First-principles data

## V_O–F pair near the orthorhombic Hf₀.₅Zr₀.₅O₂(100)/amorphous SiO₂ heterointerface, z = 5.7 Å into amorphous SiO₂, with z = 0 at interface 1
r2SCAN meta-GGA results
remark: one site in one model; the same calculation in HSE06 missed its lab check
ε(+1/0) above the valence band of orthorhombic-phase Hf₀.₅Zr₀.₅O₂: 3.08 eV

## an O vacancy near the interface of orthorhombic Hf0.5Zr0.5O2(100) on amorphous Al2O3, 1.3 Å into the amorphous Al2O3 from interface 1, at a site bonded to 3 Al
TASK results
remark: one site in one model; a metastable level in HSE06; the same calculation in HSE06 missed its lab check
ε(+1/0) above the valence band of orthorhombic-phase Hf₀.₅Zr₀.₅O₂: 3.05 eV